Crystal & Space group & System & Functional & Remark & Result \\
\hline
MoAu & Cmme & - & PBEsol+DMFT & - & largest lasting magnetic moment of any d shell in the paramagnetic regime 0.068 μ_B; maximum equal-time d-shell moment 1.763 μ_B; effective mass enhancement 1.097 \\
tetragonal CoTa2 & I4/mcm & -3% biaxial strain in the (001) plane & PBEsol+DMFT & - & largest lasting magnetic moment of any d shell in the paramagnetic regime 0.027 μ_B; maximum equal-time d-shell moment 1.420 μ_B; effective mass enhancement 1.064 \\
trigonal MoZrSe3Te & P3m1 & +1.5% shear strain between [1-100] and [0001] & PBEsol+DMFT & - & largest lasting magnetic moment of any d shell in the paramagnetic regime 0.078 μ_B; maximum equal-time d-shell moment 1.803 μ_B; effective mass enhancement 1.024 \\
tetragonal CoLuPO & P4/nmm & -0.75% biaxial strain in the (001) plane & PBEsol+DMFT & - & largest lasting magnetic moment of any d shell in the paramagnetic regime 0.260 μ_B; maximum equal-time d-shell moment 1.392 μ_B; effective mass enhancement 1.474 \\
C40 vanadium disilicide & - & - & PBEsol+DMFT & - & largest lasting magnetic moment of any d shell in the paramagnetic regime 0.225 μ_B; maximum equal-time d-shell moment 1.831 μ_B; effective mass enhancement 1.217 \\
Ni3In & P63/mmc & -2.4% uniaxial strain along [1-100], other dimensions held & PBEsol+DMFT & - & largest lasting magnetic moment of any d shell in the paramagnetic regime 0.184 μ_B; maximum equal-time d-shell moment 1.002 μ_B; effective mass enhancement 1.811 \\
orthorhombic PtPd2MnO6 & Cmmm & - & PBEsol+DMFT & - & largest lasting magnetic moment of any d shell in the paramagnetic regime 4.793 μ_B; maximum equal-time d-shell moment 4.815 μ_B \\
3R-niobium diselenide & - & - & PBEsol+DMFT & - & largest lasting magnetic moment of any d shell in the paramagnetic regime 0.278 μ_B; maximum equal-time d-shell moment 1.714 μ_B; effective mass enhancement 1.197 \\
A15 iron & - & +2.4% biaxial strain in the (001) plane, other dimensions held & PBEsol+DMFT & - & largest lasting magnetic moment of any d shell in the paramagnetic regime 2.058 μ_B; maximum equal-time d-shell moment 2.516 μ_B \\
Ag3VTe4 & P-43m & - & PBEsol+DMFT & - & largest lasting magnetic moment of any d shell in the paramagnetic regime 0.173 μ_B; maximum equal-time d-shell moment 1.861 μ_B \\
TaCoGe & P63mc & - & PBEsol+DMFT & - & largest lasting magnetic moment of any d shell in the paramagnetic regime 0.050 μ_B; maximum equal-time d-shell moment 1.390 μ_B; effective mass enhancement 1.198 \\
hexagonal MoZrN2 & P-6 & - & PBEsol+DMFT & - & largest lasting magnetic moment of any d shell in the paramagnetic regime 0.075 μ_B; maximum equal-time d-shell moment 1.741 μ_B; effective mass enhancement 1.103 \\
orthorhombic SnRh5 & Cmmm & - & PBEsol+DMFT & - & largest lasting magnetic moment of any d shell in the paramagnetic regime 0.143 μ_B; maximum equal-time d-shell moment 1.283 μ_B; effective mass enhancement 1.232 \\
tetragonal PtMn2Ge & P4/mmm & -1.2% uniaxial strain along [100] & PBEsol+DMFT & - & largest lasting magnetic moment of any d shell in the paramagnetic regime 3.486 μ_B; maximum equal-time d-shell moment 3.656 μ_B \\
D022 niobium trialuminide & - & -0.5% uniaxial strain along [100] & PBEsol+DMFT & - & largest lasting magnetic moment of any d shell in the paramagnetic regime 0.065 μ_B; maximum equal-time d-shell moment 1.702 μ_B; effective mass enhancement 1.087 \\
FeS & P4/nmm & -1% uniaxial strain along [100] & PBEsol+DMFT & - & largest lasting magnetic moment of any d shell in the paramagnetic regime 0.255 μ_B; maximum equal-time d-shell moment 1.800 μ_B; effective mass enhancement 1.440 \\
FeNi7 & Fm-3m & - & PBEsol+DMFT & - & largest lasting magnetic moment of any d shell in the paramagnetic regime 2.649 μ_B; maximum equal-time d-shell moment 2.849 μ_B \\
CaCr2As2 & P-3m1 & - & PBEsol+DMFT & not the ground state & largest lasting magnetic moment of any d shell in the paramagnetic regime 3.862 μ_B; maximum equal-time d-shell moment 4.047 μ_B \\
trigonal magnesium telluromolybdate (MgMoTeO6) & P312 & - & PBEsol+DMFT & - & largest lasting magnetic moment of any d shell in the paramagnetic regime 0.000 μ_B; maximum equal-time d-shell moment 1.587 μ_B \\
tetragonal MnAuSb & P4/nmm & - & PBEsol+DMFT & not the ground state & largest lasting magnetic moment of any d shell in the paramagnetic regime 3.327 μ_B; maximum equal-time d-shell moment 3.498 μ_B \\
orthorhombic VTaN2 & Pmma & - & PBEsol+DMFT & - & largest lasting magnetic moment of any d shell in the paramagnetic regime 0.226 μ_B; maximum equal-time d-shell moment 1.738 μ_B; effective mass enhancement 1.284 \\
TiAl3 & P-1 & - & PBEsol+DMFT & - & largest lasting magnetic moment of any d shell in the paramagnetic regime 0.131 μ_B; maximum equal-time d-shell moment 1.667 μ_B; effective mass enhancement 1.133 \\
hexagonal Sn2Ti3Zr3Si & P-62m & - & PBEsol+DMFT & - & largest lasting magnetic moment of any d shell in the paramagnetic regime 0.142 μ_B; maximum equal-time d-shell moment 1.641 μ_B; effective mass enhancement 1.119 \\
L12 TiIr3 & Pm-3m & - & PBEsol+DMFT & - & largest lasting magnetic moment of any d shell in the paramagnetic regime 0.025 μ_B; maximum equal-time d-shell moment 1.566 μ_B; effective mass enhancement 1.015 \\